DFT results

An O atom (bonded to 1 In, 2 Ga and 1 Zn; to 2 Ga and 1 Zn without the defect; 3.10 Å from the defect) at an O vacancy with one H 2.3 Å away (charge -1; as H on metal; the missing O was bonded to 1 In and 2 Ga; the metals nearest to the vacant site are Ga at 1.5 Å, Zn at 1.6 Å, Zn at 2.3 Å, Ga at 2.5 Å and Ga at 3.0 Å) in a-InGaZnO<sub>4</sub> was studied in LAK on r²SCAN geometries (remark: such values missed their lab check; a learned potential made the glass; metals trap two of the electrons, and in HSE06 such forms are almost never as stable as charge +1), where its oxygen-17 quadrupolar coupling C_Q equals 3.18 MHz.